Calculated properties

Task: estimate the DFT (PBEsol) result for Co4NbTi in F-43m, cubic.
Answer: formation energy -0.28 eV per atom

Task: estimate the PET-MAD-S 1.6 (machine-learned potential) result for Cu2Sc in I4/mmm, tetragonal.
Answer: formation energy -0.25 eV per atom